DFT results

| Formula | Space group | System | Theory | Remark | Result |
|---|---|---|---|---|---|
| pentatitanium trisilicide | P6<sub>3</sub>/mcm, #193 | F trapped at a vacancy of Ti, the lowest of the inequivalent Ti sites, F next to 5 Ti, including the vacancy's formation, F taken from HF with release of H2, removed Ti referred to the pure element | PBEsol on rescaled r2SCAN geometries | not checked against measurements; a site further from the vacancy may bind it more | E<sub>sol</sub> (no ZPE) 1.94 eV; impurity solution energy after r2SCAN zero-point correction 1.88 eV |
| cobalt aluminide | Pm-3m, #221 | P trapped at a vacancy of Co, P next to 8 Al and 6 Co, including the vacancy's formation, P taken from PH3 with release of H2, removed Co referred to the pure element | RPBE on rescaled r2SCAN geometries | not checked against measurements; run without spin, though r2SCAN would give the crystal moments | E<sub>sol</sub> (no ZPE) 2.55 eV; impurity solution energy after r2SCAN zero-point correction 2.37 eV |
| interstitial Mo in amorphous Na<sub>2</sub>Si<sub>2</sub>O<sub>5</sub> | - | charge +2, Fermi level at mid-gap, mean over cells' lowest sites | PBEsol on r2SCAN geometries | not checked against measurements; a learned potential made the glass | solution energy with respect to elemental bulk Mo 3.05 eV; incorporation energy relative to an isolated Mo atom -4.07 eV |
| vitreous MgAl<sub>2</sub>O<sub>4</sub> | - | one Ar atom, at one cell's lowest site, centred 2.15 Å from the nearest atom of the undisturbed glass, closest contact Ar to O 2.59 Å | PBE0-D3(BJ) on r2SCAN+rVV10 geometries | not checked against measurements; a learned potential made the glass; bonds of the glass change | gas insertion energy E<sub>ins</sub> (w.r.t. the free gas, negative for binding) 1.97 eV |
| palladium silicide | P-62m, #189 | silicon-site germanium, the lowest of the inequivalent sites, rich limits set by the pure elements or spontaneous vacancies, ignoring other compounds | PBEsol on r2SCAN geometries | not checked against measurements | heat of solution of bulk germanium at the Pd-rich limit -1.84 eV; heat of solution of bulk germanium at the Si-rich limit 0.46 eV |
| interstitial Co atom in densified a-SiO<sub>2</sub> | - | charge +2, Fermi level at mid-gap, mean over cells' lowest sites | DD-PBE0 on r2SCAN geometries | not checked against measurements; the glass is a bond-switching model | incorporation energy relative to an isolated Co atom -1.98 eV |
| ZrN | Fm-3m | Pd on Zr's site | optB86b-vdW on r2SCAN geometries | not checked against measurements | defect formation energy of dissolved Pd, chemical potentials fixed by bulk Pd and bulk Zr 4.61 eV |
| iridium monosilicide | Pnma, #62 | iridium-site iron, rich limits set by the pure elements or spontaneous vacancies, ignoring other compounds | RPBE on r2SCAN geometries | not checked against measurements | heat of solution of bulk iron at the Ir-rich limit 0.70 eV; heat of solution of bulk iron at the Si-rich limit -0.63 eV |
| Ta2AlC | P63/mmc | interstitial Mg | PBEsol on r2SCAN geometries | not checked against measurements; it pushes an atom of Al off its site | Mg defect formation energy (reference: elemental bulk Mg) 2.97 eV |
| interstitial Ir atom in sp²-bonded a-BN | - | charge +2, Fermi level at mid-gap, mean over cells' lowest sites | DD-PBE0 on r2SCAN geometries | not checked against measurements; the glass is a bond-switching model; the glass settled further in some cells; an electronic state is unsure; this method may prefer other sites | incorporation energy relative to an isolated Ir atom -2.72 eV |
| interstitial Co in amorphous AlN | - | charge -1, Fermi level at mid-gap, mean over cells' lowest sites | HSE06 on r2SCAN geometries | not checked against measurements; a learned potential made the glass | incorporation energy relative to an isolated Co atom -0.86 eV |
| Ti<sub>2</sub>CN | I4<sub>1</sub>/amd, #141 | titanium-site palladium, an ordered alloy | r²SCAN | not checked against measurements | defect formation energy of dissolved Pd, chemical potentials fixed by bulk Pd and bulk Ti 6.17 eV |
| divanadium nitride | P-31m, #162 | vanadium-site tantalum | r²SCAN | not checked against measurements | defect formation energy of dissolved Ta, chemical potentials fixed by bulk Ta and bulk V 0.48 eV |
| nickel monosilicide | Pnma, #62 | interstitial niobium | PBEsol on r2SCAN geometries | not checked against measurements; it pushes an atom of Ni off its site | Nb defect formation energy (reference: elemental bulk Nb) 2.55 eV |
| vitreous Al<sub>3</sub>O<sub>3</sub>N | - | one Ne atom, at one cell's lowest site, centred 2.2 Å from the nearest atom of the undisturbed glass, closest contact Ne to O 2.36 Å | rev-vdW-DF2 on r2SCAN+rVV10 geometries | not checked against measurements; a learned potential made the glass | gas insertion energy E<sub>ins</sub> (w.r.t. the free gas, negative for binding) 0.77 eV |
| titanium carbide | Fm-3m, #225 | S trapped at a vacancy of Ti, S next to 5 Ti and 6 C, host C displaced off the lattice sites, including the vacancy's formation, S taken from S2 gas, removed Ti referred to the pure element | r2SCAN+rVV10 on rescaled r2SCAN geometries | not checked against measurements | E<sub>sol</sub> (no ZPE) 5.20 eV; impurity solution energy after r2SCAN zero-point correction 5.26 eV |
| trinickel silicide | Pm-3m, #221 | silicon-site titanium | r²SCAN | not checked against measurements | defect formation energy of dissolved Ti, chemical potentials fixed by bulk Ti and bulk Si 0.14 eV |
| iridium oxide | P4<sub>2</sub>/mnm, #136 | interstitial zinc | r²SCAN | not checked against measurements | Zn defect formation energy (reference: elemental bulk Zn) 1.81 eV |
| ruthenium monosilicide | Pm-3m, #221 | ruthenium-site osmium, rich limits set by the pure elements or spontaneous vacancies, ignoring other compounds | r²SCAN | not checked against measurements | heat of solution of bulk osmium at the Ru-rich limit -0.42 eV; heat of solution of bulk osmium at the Si-rich limit -0.69 eV |
| titanium disilicide | Cmcm, #63 | titanium-site iridium, rich limits set by the pure elements or spontaneous vacancies, ignoring other compounds | PBEsol on r2SCAN geometries | not checked against measurements | heat of solution of bulk iridium at the Ti-rich limit 2.54 eV; heat of solution of bulk iridium at the Si-rich limit 0.52 eV |
| NbAl3 | I4/mmm | Rh on Al's site, the lowest of the inequivalent sites | RPBE on r2SCAN geometries | not checked against measurements | defect formation energy of dissolved Rh, chemical potentials fixed by bulk Rh and bulk Al -0.06 eV |
| Ni2Al3 | P-3m1 | Cd on Al's site, the lowest of the inequivalent sites | r²SCAN | not checked against measurements | defect formation energy of dissolved Cd, chemical potentials fixed by bulk Cd and bulk Al 1.56 eV |
| tantalum nitride (Ta<sub>4</sub>N<sub>3</sub>) | I4/mmm, #139 | tantalum-site ruthenium, vacancy-ordered rock-salt structure, the lowest of the inequivalent sites | PBEsol on r2SCAN geometries | not checked against measurements | defect formation energy of dissolved Ru, chemical potentials fixed by bulk Ru and bulk Ta 2.37 eV |
| titanium tantalum nitride (TiTaN<sub>2</sub>) | I4<sub>1</sub>/amd, #141 | interstitial chromium, an ordered alloy | PBEsol on r2SCAN geometries | not checked against measurements | Cr defect formation energy (reference: elemental bulk Cr) 6.51 eV |
| zirconium carbide | Fm-3m, #225 | interstitial germanium | RPBE on r2SCAN geometries | not checked against measurements; it pushes an atom of C off its site | Ge defect formation energy (reference: elemental bulk Ge) 5.47 eV |
| platinum | Fm-3m, #225 | I trapped at a vacancy, I next to 12 Pt, including the vacancy's formation, I taken from I2 gas | r²SCAN | not checked against measurements; run without spin, though r2SCAN would give the crystal moments | E<sub>sol</sub> (no ZPE) 2.57 eV; ZPE-corrected solution energy 2.57 eV |
| trimolybdenum silicide | Pm-3n, #223 | Br trapped at a vacancy of Mo, Br next to 6 Mo and 3 Si, including the vacancy's formation, Br taken from Br2 gas, removed Mo referred to the pure element | PBEsol on rescaled r2SCAN geometries | not checked against measurements | E<sub>sol</sub> (no ZPE) 4.41 eV; impurity solution energy after r2SCAN zero-point correction 4.43 eV |
| molybdenum monocarbide | P-6m2, #187 | molybdenum-site zirconium | r²SCAN | not checked against measurements | defect formation energy of dissolved Zr, chemical potentials fixed by bulk Zr and bulk Mo 0.76 eV |
| PtAl2 | Fm-3m | Bi on Al's site, rich limits set by the pure elements or spontaneous vacancies, ignoring other compounds | RPBE on r2SCAN geometries | not checked against measurements | heat of solution of bulk bismuth at the Pt-rich limit 0.54 eV; heat of solution of bulk bismuth at the Al-rich limit 1.85 eV |
| interstitial Ge in amorphous Zr<sub>2</sub>Al<sub>2</sub>O<sub>7</sub> | - | charge +2, Fermi level at mid-gap, mean over cells' lowest sites | DD-PBE0 on r2SCAN geometries | not checked against measurements; a learned potential made the glass | incorporation energy relative to an isolated Ge atom -3.00 eV |
| interstitial Fe in amorphous Si<sub>3</sub>N<sub>4</sub> | - | charge -1, Fermi level at mid-gap, mean over cells' lowest sites | DD-PBE0 on r2SCAN geometries | not checked against measurements; a learned potential made the glass; the guest binds to a flaw of the glass in some cells | incorporation energy relative to an isolated Fe atom -1.74 eV |
| CuAl2 | I4/mcm | Y on Cu's site | optB86b-vdW on r2SCAN geometries | not checked against measurements | defect formation energy of dissolved Y, chemical potentials fixed by bulk Y and bulk Cu 2.01 eV |